Computed values

Crystal; Theory; Remark; Activation energy including any defect formation (along [1-10]) [eV]; Activation energy including any defect formation (along [22-1]) [eV]; Activation energy in the easiest direction minus the bulk's [eV]; Activation energy in the easiest direction minus the bulk's, plus the segregation energy [eV]
Ti migration along the Σ9 (114)[1-10] symmetric tilt GB of bcc Mo; GGA-PBEsol; the same calculation in r2SCAN missed its lab check; 2.52; 2.95; -1.86; -2.07